DFT results

Crystal; Symmetry; System; Theory; Result
Nb4Mo3Cr; P4/mmm; -; optB88-vdW; near-Fermi-level density of states (DOS, window half-width ≈ 0.4 eV) 0.796 states/eV per atom
RhCo2Ni; P4mm; point defect Co_Ni^{0}, 32-atom cell; r2SCAN meta-GGA; "near-Fermi-level density of states (DOS, window half-width ≈ 0.4 eV) 0.943 states/eV per atom; spin polarisation in the vicinity of the Fermi level -59.63 %; total magnetic moment per cell 44.41 Bohr magnetons; largest single-site spin moment (m_max) 2.051 Bohr magnetons"
Pt2CuAl3; P-4m2; point defect Cd_Al (next to 4 Pt), 1 in 12; r2SCAN+rVV10; near-Fermi-level density of states (DOS, window half-width ≈ 0.4 eV) 0.368 states/eV per atom
Ru5Sn7; I4mm; point defect Si_Sn (site 3 of 3), 1 in 21; DFT (PBEsol); near-Fermi-level density of states (DOS, window half-width ≈ 0.4 eV) 0.696 states/eV per atom